LDA predicts that NbVFe6 (P-6m2) (remark: doubtful: it includes the strain energy of another functional's geometry) has a ΔE_f of -0.08 eV atom⁻¹.
MACE-MPA-0 (machine-learned potential) gives quaternary Heusler MnFeCoGa (F-43m) (-0.75% biaxial strain in the (001) plane) a ΔE vs. the undeformed cell of 0.650 meV per atom and an average in-plane normal stress (+ tensile, − compressive) of -1.141 GPa.
PBEsol gives ordered Hf0.5Zr0.5ZnGa2 (I4/mmm) an average volume per atom of 16.1 Å^3/atom.
r2SCAN predicts that Ga2F3 (C2/m) (at 8 GPa) has an average volume per atom of 12.6 Å^3/atom.
PET-OMat-S (machine-learned potential) predicts that Ru2TaTiSi4 (P4mm) has an average volume per atom of 14.9 Å^3/atom.
r2SCAN gives MgTiTe2 (P63/mmc) a bulk elastic modulus of 65 GPa.
optB88-vdW predicts that In2AuNi5 (I4/mmm) (on the lattice of CoNi5In2) has a magnetic moment per atom of 0.04 μB per atom.
r2SCAN gives Ga4Ir3Co (Im-3m) a magnetic moment per atom of 0.08 μB per atom.
TM gives TaRhCoZn (F-43m) (+3.6% biaxial strain in the (110) plane, other dimensions held) a magnetic moment per atom of 0.25 μB per atom.
PBEsol predicts that Ir4Mn3 (I4/mmm) has a calculated density of 17.59 g/cc, a nearest-neighbor distance averaged over all atoms of 2.533 angstrom, an a-axis lattice constant of 2.638 angstrom, a c lattice constant of 25.34 angstrom and an average nearest-neighbor distance at the 12-coordinate Mn site of 2.565 angstrom.
PET-OMat-S (machine-learned potential) gives Cu3Ni4Co (Cmm2) a lowest optical phonon frequency at Γ (imaginary shown as negative) of 124.8 cm^-1.
HSE06 predicts that CuCoNi4Ru2 (C222) has a near-Fermi-level density of states (DOS, window half-width ≈ 0.2 eV) of 0.539 states/eV per atom.
r2SCAN predicts that GaNiSc (P-62m) (+3% uniaxial strain along [1-100]) has an average volume per atom of 15.6 Å^3/atom.
PBEsol+D3(BJ) predicts that Bi3Mg4Rb (P4/mmm) has an electron effective mass m* of 0.06 m₀.
r²SCAN0 gives C2F6Se (P21/m) (at 1.5 GPa) a calculated bandgap energy of 5.37 eV.
PBEsol predicts that double perovskite ZnUBa2O6 has an average volume per atom of 14.5 Å^3/atom.
HISS+SOC gives Cu3Au-type Ir3V (at 2 GPa) a single-crystal elastic constant C44 of 324.4 GPa, a polycrystalline Poisson's ratio ν (Hill average) of 0.222, an aggregate compressional wave velocity V_P of 6.212 km s⁻¹, an aggregate shear-wave velocity V_S of 3.716 km s⁻¹ and a θ_D^el of 515.3 K.
r2SCAN predicts that Sc3As2Se (P-3m1) (+1% uniaxial strain along [11-20]) has a near-Fermi-level density of states (DOS, window half-width ≈ 0.2 eV) of 0.285 states/eV per atom, a ΔE vs. the undeformed cell of 0.811 meV per atom and an axial stress under uniaxial loading (tensile positive) of 1.357 GPa.
Measurements on HgKCl3 (phase not stated) find a formation enthalpy of -671.1 kJ/mol, or -1.391 eV/atom. SCAN+rVV10 predicts that HgKCl3 (Pm-3m) has a ΔE_f of -1.31 eV atom⁻¹.
vdW-DF-cx gives CuMgSb (P63/mmc) a ΔE_f of -0.06 eV atom⁻¹.
vdW-DF-C09 gives Al3CuIr3 (R3m) a near-Fermi-level density of states (DOS, window half-width ≈ 0.2 eV) of 0.633 states/eV per atom.
PBEsol predicts that CuIrNb2Ti2 (P4/mmm) (remark: without LO-TO splitting) has a highest optical phonon frequency at Γ of 296 cm^-1.
evGW0@r²SCAN predicts that C16H2Br2F10N4 (P-1) (at 6 GPa) has a calculated lowest direct band-gap energy E_dir of 3.918 eV.
In experiments on VO (face-centred cubic, Fm-3m), the formation enthalpy is -431.8 kJ/mol (298 K). HSE06 predicts that VO (P4/nmm) (remark: doubtful: it includes the strain energy of another functional's geometry) has a ΔE_f of -1.75 eV atom⁻¹.